When AuIr$_4$Os$_4$Co [P$\bar{3}$m1] is calculated with r²SCAN, the E$_{compound}$ − E$_{competing}$ phases is 57 meV per atom and the DOS at E$_F$ is 0.74 per eV per atom.